Calculated properties

Crystal & Symmetry & Theory & Relative mass taken up as O$_{2}$ in the first step [%] \\
\hline
CuZnGaS3 & P21 & DFT (r2SCAN) & 4.1 \\
CuMg2InSe4 & Cm & r²SCAN+rVV10 & 2.9 \\
trigonal HgSeS$_{3}$ & #144 & DFT (r2SCAN) & 29.8 \\
triclinic Mo$_{5}$S$_{16}$ & #1 & r²SCAN+rVV10 & 32.2 \\